DFT results

[r2SCAN+D4] BiSe2 (R-3m): magnetization M = 0.00 μB/atom
[rev-vdW-DF2] SbSe2 (C2/m): magnetization M = 0.00 μB/atom
[DFT-r2SCAN] Pt3Ge2 (Cmcm): magnetization M = 0.00 μB/atom
[DFT-r2SCAN] Li2SrPbO4 (I-42m): magnetization M = 0.00 μB/atom
[DFT-HSE06] Zn2AlO2N (Imm2): magnetization M = 0.00 μB/atom
[r2SCAN+U] Cd2CoTeO6 (P21/c): magnetization M = 0.00 μB/atom
[DFT-r2SCAN] TaPd7 (I4/mmm): magnetization M = 0.00 μB/atom
[DFT-r2SCAN] Pd3Pt4 (Immm) (remark: the magnetic order is undecided): magnetization M = 0.38 μB/atom